compound; case; functional; remark; piezoelectric constant d33 [pm/V]; piezoelectric constant d31 [pm/V]; piezoelectric constant d32 [pm/V]; piezoelectric constant d15 [pm/V]; piezoelectric constant d24 [pm/V]; piezoelectric constant d33,f of a clamped film (along c) [pm/V]
polar orthorhombic HfO2 (space group Pca2_1) with 6.25% of the cations replaced by Sr and 6.25% by W; stress-free, one Hf28Sr2W2O64 SQS, monodomain, 1 = long axis, 3 = polarization direction with fluorite as the nonpolar reference; LDA; not checked against measurements; -3.1; -2.4; -1.4; -1.6; 8.6; -4.42